First-principles data

Mg6Pt2Sn [Immm] / r2SCAN meta-GGA / d_NN(Mg–Pt): 2.62 Å / d_NN(Pt–Sn): 2.68 Å / d_NN(Mg–Sn): 3.04 Å
Na2Ni3O7 [P-1] / r2SCAN+U / d_NN(Ni–O): 1.81 Å / d_NN(Na–O): 2.24 Å
Ag2Zn2Cl7 [C2/m] / r2SCAN+rVV10 / d_NN(Zn–Cl): 2.23 Å / d_NN(Ag–Cl): 2.52 Å
NaCdPuCl6 [P-31c] / r2SCAN+U / d_NN(Cd–Cl): 2.64 Å / d_NN(Pu–Cl): 2.74 Å / d_NN(Na–Cl): 2.86 Å